r2SCAN+rVV10 gives a 6-layer stack of BN in Ab Bc Ab Bc Ca Ab stacking (registry given bottom first, anions in caps) a fixed lattice constant (a = a$_{monolayer}$) of 2.498 Å, a ΔV (top vacuum − bottom vacuum) of 364.8 mV and a 2D electric polarization along the upward surface normal of 3.23 pC/m.
rev-vdW-DF2 gives C2 adsorbed on the (100) facet of NiAl with Al as the terminating layer (remark: this method missed its lab check) a formation energy referenced to gas-phase CH$_4$ and H$_2$ of 3.14 eV.